Simulation summary

Ta2Pt3S8 (Pbam) by r2SCAN+rVV10 → shear modulus 28 GPa, Young's modulus 69 GPa
Cu₂CdSiSe₄ (I4̄2m) by r2SCAN+rVV10 → shear modulus 26 GPa, Young's modulus 69 GPa